Crystal & Symmetry & Case & Method & Remark & Result \\
\hline
YCu6O8Cl & Fm-3m & neutral Y interstitial, 32-atom cell & DFT-r2SCAN & - & near-Fermi-level density of states (DOS, window half-width ≈ 0.4 eV) 0.369 states/eV per atom \\
tetragonal Pt2Pd4Mg2B & No. 139 & - & DFT-HSE06 & doubtful: it includes the strain energy of another functional's geometry & heat of formation -0.8 eV per atom \\
orthorhombic NbW2TiO8 (100) & No. 65 & thickness t = 10.1 Å & DFT-HSE06 & - & work function 3.9 eV \\
Cr4VTe8 & P-3m1 & - & DFT-HSE06 & - & near-Fermi-level density of states (DOS, window half-width ≈ 0.4 eV) 0.250 states/eV per atom; spin polarisation near the Fermi level 46.43 %; maximum local spin moment 3.357 Bohr magnetons \\